Calculated properties

## Lu<sub>4</sub>Nb<sub>2</sub>O<sub>11</sub> (P2)
PBE results
magnetic moment per atom: 0.00 Bohr magnetons per atom

## NiO(OH) (Cmc2<sub>1</sub>)
r²SCAN results
remark: the magnetic order is undecided
magnetic moment per atom: 0.00 Bohr magnetons per atom

## LuCuSn (F-43m)
r²SCAN results
magnetic moment per atom: 0.00 Bohr magnetons per atom

## LuCl<sub>3</sub> (P6<sub>3</sub>/mmc)
r²SCAN results
magnetic moment per atom: 0.00 Bohr magnetons per atom

## RbLu<sub>3</sub>O<sub>4</sub>F<sub>2</sub> (P-3m1)
r²SCAN results
magnetic moment per atom: 0.00 Bohr magnetons per atom

## Ba2OICl (C2/m)
r2SCAN+rVV10 results
magnetic moment per atom: 0.00 Bohr magnetons per atom

## Ca<sub>2</sub>Hf<sub>3</sub>Ta<sub>2</sub>O<sub>13</sub> (P-1)
r²SCAN results
magnetic moment per atom: 0.00 Bohr magnetons per atom

## ZrFeSb (F-43m)
PBE results
magnetic moment per atom: 0.33 Bohr magnetons per atom

## MgIn<sub>2</sub>S<sub>4</sub> (P3m1)
r²SCAN results
magnetic moment per atom: 0.00 Bohr magnetons per atom

## Li<sub>10</sub>Mn<sub>2</sub>O<sub>7</sub> (P-1)
PBE results
magnetic moment per atom: 0.00 Bohr magnetons per atom

## Co2Al2Cr7S16 (R3m)
r²SCAN results
magnetic moment per atom: 0.00 Bohr magnetons per atom

## VFe<sub>2</sub> (I4/mmm)
PBE results
magnetic moment per atom: 1.08 Bohr magnetons per atom

## CdPoO<sub>3</sub> (R3c)
PBEsol results
magnetic moment per atom: 0.00 Bohr magnetons per atom

## KTiCl<sub>3</sub> (P6<sub>3</sub>/mmc)
rev-vdW-DF2 results
remark: the magnetic order is undecided
magnetic moment per atom: 0.00 Bohr magnetons per atom

## PtZn (Pm-3m)
PBE results
magnetic moment per atom: 0.00 Bohr magnetons per atom

## Ta<sub>2</sub>NiOsSe (P4/nmm)
r2SCAN+rVV10 results
magnetic moment per atom: 0.00 Bohr magnetons per atom

## TiFe<sub>4</sub>B<sub>8</sub> (Imm2)
r²SCAN results
magnetic moment per atom: 0.82 Bohr magnetons per atom

## LiAg<sub>2</sub>TiCl<sub>6</sub> (C2/m)
r2SCAN+U+rVV10 results
remark: the magnetic order is undecided
magnetic moment per atom: 0.10 Bohr magnetons per atom

## BaBe<sub>2</sub>P<sub>2</sub> (P-3m1)
r2SCAN+rVV10 results
magnetic moment per atom: 0.00 Bohr magnetons per atom

## orthorhombic CaZrO<sub>3</sub> (Pnma)
r²SCAN results
magnetic moment per atom: 0.00 Bohr magnetons per atom

## BiF₆K (P4₂/mcm, #132)
r²SCAN results
magnetic moment per atom: 0.00 Bohr magnetons per atom

## Sc<sub>2</sub>AlSi<sub>2</sub> (P4/mbm)
PBE results
magnetic moment per atom: 0.00 Bohr magnetons per atom

## La3Ni4Zn4 (Immm)
PBE results
magnetic moment per atom: 0.00 Bohr magnetons per atom

## LaRhSi<sub>2</sub> (Cmcm)
r²SCAN results
magnetic moment per atom: 0.00 Bohr magnetons per atom